Crystal & Space group & System & Method & Result \\
\hline
AuHfN & I4/mmm, No. 139 & - & optB88-vdW & density of electronic states g(E) within roughly 0.2 eV on either side of the Fermi level 0.242 states/eV per atom \\
Au$_{5}$Ru$_{4}$ & I4/mmm, No. 139 & - & GGA-PBEsol & density of electronic states g(E) within roughly 0.4 eV on either side of the Fermi level 1.057 states/eV per atom \\
S$_{2}$Ti & P6$_{3}$mc, No. 186 & two-dimensional (2D) nanosheet, 1 layer & rVV10 & enthalpy of formation -1.4 eV/atom \\
In6Te3SeS4 & P1 & - & PET-OMat-S (machine-learned potential) & transverse sound velocity v$_{t}$ of the polycrystalline aggregate 1.798 km s⁻¹; elastic-constant Debye temperature T$_{D}$ 199.1 K \\